Simulation summary

Within HSE06, orthorhombic Cu2 S2 Si1 Te2 Zn1 (space group Fmm2, No. 42) is found to have a theoretical band gap of 0.96 eV.

Within r2SCAN, a (100)-oriented surface of Heusler Fe₂TiSn is found to have a surface energy of 1.66 J/m2.

Experimentally, ZnSiAs2 (I-42d) has a thermal conductivity of 14 W/(m K) (300 K). Within Boltzmann equation in the hybrid HSE06, chalcopyrite ZnSiAs2 (space group I-42d) is found to have a share of the lattice thermal conductivity that is tunnelling between modes at 300 K by the Boltzmann equation in HSE06 of 1.00 %, a ratio of the best direction's lattice thermal conductivity to the worst's at 300 K by the Boltzmann equation in HSE06 of 1.03, a lattice thermal conductivity in its worst direction at 300 K by the Boltzmann equation in HSE06 of 20.70 W/(m K), a mean width of the phonons, as a share of their frequency, at 300 K by the Boltzmann equation in HSE06 of 0.50 % and a mean lattice thermal conductivity in HSE06 at 300 K of 21.1 W/(m K).

Within PBEsol, a (100)-oriented surface of cubic Er1 Ho6 S8 (space group Fm3̄m, No. 225) is found to have a surface energy of 0.71 J/m2.